Si6C [R3m], substitutional Ge impurity at the C site (site 1 of 2), 1-in-8 replacement
functional: r2SCAN+SOC
remark: doubtful: it includes the strain energy of another functional's geometry
ΔE_sub: -1.88 eV

Sb8Te3 [C2/m], S substituting for Te (6-fold site), 1 in 9
functional: optB86b-vdW
remark: doubtful: it includes the strain energy of another functional's geometry
ΔE_sub: -0.19 eV

VW2CN2 [P-6m2], substitutional Mo impurity at the W site, 1-in-8 replacement
functional: PET-OMat-S (machine-learned potential)
ΔE_sub: -0.20 eV

Ta-Ni compound TaNi5 [F-43m], substitutional Fe impurity at the Ni site (16-fold site), 1-in-20 replacement
functional: vdW-DF-cx
remark: doubtful: it includes the strain energy of another functional's geometry
ΔE_sub: 0.56 eV

Zr3CuAl3Ge2 [P-62m], Ga substituting for Ge, 1 in 6
functional: LDA
remark: doubtful: it includes the strain energy of another functional's geometry
ΔE_sub: 0.25 eV

Al3B2As5 [Cm], substitutional Ge impurity at the As site (next to 2 Al and 2 B), 1-in-25 replacement
functional: r²SCAN
remark: doubtful
ΔE_sub: 1.41 eV

Rb2Cu2TiS4 [P42/mcm], Hf substituting for Ti, 1 in 4
functional: TM
remark: doubtful: it includes the strain energy of another functional's geometry
ΔE_sub: -0.03 eV

RhCo3Sb12 (rhodium cobalt antimonide) [R-3], substitutional As impurity at the Sb site (next to 1 Co, 1 Rh and 2 Sb), 1-in-24 replacement
functional: r²SCAN
ΔE_sub: 0.06 eV

CeRhIn5 [P4/mmm], Au substituting for Rh, 1 in 4
functional: MACE-MPA-0 (machine-learned potential)
ΔE_sub: 0.71 eV

Mg-Ti-Ni compound Mg3TiNi4 [P4/mmm], substitutional Ag impurity at the Ni site (9-fold site), 1-in-16 replacement
functional: r2SCAN-L
remark: doubtful: it includes the strain energy of another functional's geometry
ΔE_sub: 0.97 eV

2H-YCuO2 [P63/mmc], As substituting for O, 1 in 16
functional: PBEsol
remark: doubtful: the cell isn't fully relaxed
ΔE_sub: 5.52 eV

ordered Hg0.5Zn0.5SnSb2 [I-4], substitutional In impurity at the Sn site (site 2 of 2), 1-in-8 replacement
functional: SG4
ΔE_sub: 0.01 eV